DFT results

Q: What does PBEsol give for interstitial H in a stack of orthorhombic Hf0.5Zr0.5O2 between W(001) electrodes with 6.0 more O per nm² (3.1 Å inside the electrode from interface 2, 7.5×10¹³ per cm²) (remark: one site in one model)?
A: The Bader charge of the H atom is -0.50 e.

Q: What does a collision-limit estimate on PBE0-D3(BJ) give for the gas-phase reaction AlMe(NMe2)2 → Al(NMe2)2 + Me (remark: not checked against measurements)?
A: The upper bound on log10(k∞/s⁻¹) at 200 °C is -19.5, the upper bound on log10(k∞/s⁻¹) at 300 °C is -13.0 and the upper bound on log10(k∞/s⁻¹) at 400 °C is -8.4.

Q: What does HSE06 give for model 2 of the a-SiO2/a-InGaZnO4 interface with a nearby O vacancy and added H (0.4 Å into the amorphous SiO2 from interface 1) (remark: one site in one model; the passivant doesn't stay bonded at the defect; includes a wider rearrangement of the stack; an unsure charge correction; its depth differs with its charge; this method missed its lab check)?
A: The +3/+1 trap level above the valence band edge of amorphous InGaZnO4 is 1.99 eV.

Task: estimate the PBEsol result for the Σ19 (331)[1-10] symmetric tilt grain boundary in fluorite CoSi2 (remark: not checked against measurements; may include another fault beside the boundary; a lower structure may exist).
Answer: grain boundary energy 0.859 J/m^2

Task: estimate the PBEsol + Boltzmann transport with a constant mean free path result for LaRhIn5 (P4/mmm) (r2SCAN structure) (remark: the same calculation in r2SCAN missed its lab check).
Answer: 295 K ordinary Hall coeff. (low field, B along a, − for electrons, + for holes) 1.04 ×10⁻¹⁰ m³/C, 295 K low-field ordinary Hall coefficient (B along c, electrons negative, holes positive) -4.64 ×10⁻¹⁰ m³/C and orientation-averaged normal Hall coefficient at 295 K (low field, negative for n-type conduction) -0.851 ×10⁻¹⁰ m³/C

Q: What does r2SCAN ΔSCF on r2SCAN+rVV10 geometries give for a surface Hf atom (bonded to 7 O; 2.5 Å below the adsorbate-free surface's top heavy atom) beside intact adsorbed ZrCp(NMe2)3 on amorphous HfO2 with 6.7 OH per nm² (coverage 0.84 per nm²) (remark: its lab check passed, but had no case like this; one small patch, and a learned potential made the glass; a bond of the surface opens; less sure for a transition metal in a compound)?
A: The Hf 4f7/2 core-level shift with respect to the substrate line is 0.60 eV, the Hf 4f7/2 core-level shift excluding final-state screening, relative to the same line of the substrate is 0.48 eV and the final-state relaxation term in BE(Hf 4f7/2) − BE(substrate Hf 4f7/2) is 0.12 eV.

Task: estimate the r²SCAN result for N at the (10-11)[1-210] symmetric tilt grain boundary in hcp Ru (interstitial, 2.53 solute atoms per nm²).
Answer: min. N-Ru interatomic distance, d_min 1.91 Å, net atomic charge of the N solute from Bader analysis -1.05 e and grain boundary expansion relative to the clean boundary, measured along the boundary normal 0.14 Å

Q: What does r2SCAN+rVV10 give for one CH4 molecule in non-crystalline SiC hydrogenated to 42 at.% H (cell formula Si40C44H60) (at one cell's lowest site, centred 2.2 Å from the nearest atom of the undisturbed glass, closest contact H to H 1.89 Å, at rest) (remark: the glass is a bond-switching model)?
A: The guest harm. vib. freq. (13th highest, glass fixed) is 230 cm^-1, the guest harm. vib. freq. (14th highest, glass fixed) is 150 cm^-1 and the guest harm. vib. freq. (15th highest, glass fixed) is 120 cm^-1.